At the LDA on rescaled PBEsol geometries level, the open step along [11-2] on the Ti-ended (111) surface of TiN (Fm-3m) (unreconstructed, one layer high, from the vicinal (7 11 9) surface with terraces 13.4 Å wide, lowest-energy edge termination in PBEsol at midway chemical potentials, whose least coordinated atom is Ti with 3 neighbours, with 1 more N atom per period than the crystal and its terraces would have) (remark: such dipoles came out smaller than the few measured ones) shows a step dipole per period along the edge (positive values lower the work function) of 0.817 D.

According to LDA on rescaled PBEsol geometries, the open [11-2] step on the (111) surface of platinum (Pt) (Fm-3m) (obtained from the unreconstructed stepped (243) surface with single-layer steps and 8.3 Å terraces) (remark: such dipoles came out smaller than the few measured ones) has a step dipole per period along the edge (positive values lower the work function) of 0.191 D.

At the r²SCAN+rVV10 on rescaled PBEsol geometries level, the [0001] step on the (10-10) surface of cobalt metal (Co) (P63/mmc) (vicinal surface: (4-1-30), unreconstructed, step height: one layer, terrace width: 8.6 Å, terrace termination: short d12, edge termination: 2nd lowest PBEsol energy, min. CN: 5 (Co)) (remark: such dipoles came out smaller than the few measured ones) shows a step dipole per period along the edge (positive values lower the work function) of 0.342 D.

According to PBEsol, the open [11-2] step on the (111) surface of nickel disilicide (NiSi2) (CaF2-type, no reconstruction, vicinal (375) with 9.5 Å wide terraces ending in a complete Si-Ni-Si trilayer, step one trilayer high, lowest-energy edge (PBEsol, mid-range μ), minimum edge CN = 5 on Si, +1 Si per period vs. bulk plus terraces) (remark: such dipoles came out smaller than the few measured ones) has a step dipole per period along the edge (positive values lower the work function) of -0.279 D.

According to PBEsol, the [001] step on the (110) surface of elemental rhodium (Rh) (Fm-3m) (obtained from the unreconstructed stepped (320) surface with single-layer steps and 6.7 Å terraces) (remark: rough, as it depends on the slab's thickness; such dipoles came out smaller than the few measured ones) has a step dipole per period along the edge (positive values lower the work function) of 0.019 D.